{"formula": "Ti4Si3Ge", "sg": "C2/m", "xc": "DFT-PBEsol", "remark": "doubtful: it includes the strain energy of another functional's geometry", "energy difference ΔE with respect to the Fmmm ordered configuration [meV atom⁻¹]": -4.165}